Simulation summary

We ran DD-RSH-CAM on an As interstitial in α-SnO (remark: an unsure finite-size correction; a lower state may be missing; the host's gap may be too wide; this method missed its lab check) and found that its transition level above valence band (0/-1) is 0.15 eV and its transition level below conduction band (0/-1) is 0.35 eV.
When the complex formed by a substitutional P impurity at the Si site and a substitutional F impurity at the O site in alpha-quartz SiO2 in #154 (most stable configuration of each charge state) is calculated with DD-r2SCAN (remark: not checked against measurements), the transition level above valence band (0/-2) is 9.31 eV, the pressure coefficient of the transition level's height above the valence band (0/-2) is -40 meV/GPa and the pressure coefficient of the transition level's depth below the conduction band (0/-2) is 169 meV/GPa.
We ran HSE06 on a substitutional Au impurity at the Si site in α-Si3N4 (Wyckoff position 6c, coordinated by 4 N at an average distance of 1.74 Å) (remark: spin-orbit coupling matters here, and is left out; less sure for a partly filled d or f shell; the host's gap may be too narrow) and found that its transition level above valence band (+1/0) is 0.58 eV, its transition level below conduction band (+1/0) is 5.55 eV, its transition level above valence band (0/-1) is 1.73 eV, its transition level below conduction band (0/-1) is 4.40 eV, its transition level above valence band (-1/-2) is 2.74 eV and its transition level below conduction band (-1/-2) is 3.39 eV.
We ran DD-RSH-CAM on a substitutional Mo impurity in α-Ge (remark: an unsure finite-size correction; spin-orbit coupling matters here, and is left out; less sure for a partly filled d or f shell; a charge may not be stable; this method missed its lab check) and found that its transition level above valence band (0/-1) is 0.65 eV and its transition level below conduction band (0/-1) is 0.06 eV.
We ran r2SCAN on a missing Zr atom in monoclinic ZrO2 in #14 (total magnetic moment 0 μB for q = -2 and 1 μB for q = -3, metastable configuration at q = -2) (remark: one charge is never the lowest (negative U); this method missed its lab check) and found that its transition level above valence band (-2/-3) is 0.79 eV and its transition level below conduction band (-2/-3) is 3.36 eV.
When O2 substituting for Se in freestanding single-layer GaSe is calculated with HSE06 (remark: depends on the cell's size; such values missed their lab check), the transition level above valence band (0/-1) is 2.91 eV, the transition level below conduction band (0/-1) is -0.06 eV and the transition level relative to the vacuum level (0/-1) is -3.40 eV.
When a substitutional Ir impurity at the Ta site in B-Ta2O5 in #15 is calculated with DD-RSH-CAM (remark: spin-orbit coupling matters here, and is left out; less sure for a partly filled d or f shell), the transition level above valence band (+1/0) is 2.08 eV, the transition level below conduction band (+1/0) is 3.58 eV, the transition level above valence band (0/-1) is 2.81 eV, the transition level below conduction band (0/-1) is 2.84 eV, the transition level above valence band (-1/-2) is 3.20 eV and the transition level below conduction band (-1/-2) is 2.45 eV.
When a substitutional Fe impurity in diamond cubic Si in #227 (most stable configuration of each charge state) is calculated with r2SCAN (remark: the spin is unsure), the transition level above valence band (0/-1) is 0.35 eV, the pressure coefficient of the transition level's height above the valence band (0/-1) is 6 meV/GPa and the pressure coefficient of the transition level's depth below the conduction band (0/-1) is -23 meV/GPa.
We ran r2SCAN+rVV10 + spin-orbit coupling on substitutional Mg on the Mo site in freestanding 2H-MoTe2 monolayer (remark: its spin or shape changed in this method; such values missed their lab check) and found that its transition level above valence band (+1/0) is -0.23 eV, its transition level below conduction band (+1/0) is 1.27 eV and its transition level relative to the vacuum level (+1/0) is -5.17 eV.
We ran DD-PBE0 on r2SCAN geometries on an excess Rh atom dissolved in methylated organosilicate (SiCOH), one –CH3 per Si (ensemble mean over amorphous models, lowest-energy site in each) (remark: not checked against measurements; the glass is a bond-switching model) and found that its transition level above valence band (0/-1) is 7.07 eV.
When Te on O's site in monoclinic HfO2 in P21/c (on the O site with 4 Hf neighbours at a mean 2.20 Å, net spin 0 μB at charge +6 and 1 μB at charge +5) is calculated with HSE06 (remark: it has rearranged away from the named sites; one charge is never the lowest (negative U); an unsure charge correction), the transition level above valence band (+6/+5) is 1.18 eV and the transition level below conduction band (+6/+5) is 4.54 eV.
We ran r2SCAN+rVV10 with HSE06 band edges + a polaron self-interaction correction on Si on N's site in h-BN in P63/mmc (remark: may be too deep; the host's gap may be too narrow; this method missed its lab check) and found that its transition level above valence band (0/-1) is 3.03 eV and its transition level below conduction band (0/-1) is 2.48 eV.